Calculated properties

the reaction Me-amd* + HI* → HMe-amd* + I* on Ir(111), HMe-amd: N,N'-dimethylacetamidine, Me-amd: N,N'-dimethylacetamidinate by r2SCAN+rVV10//rev-vdW-DF2 (remark: not checked against measurements) => ΔE_rxn (species adsorbed separately) -1.85 eV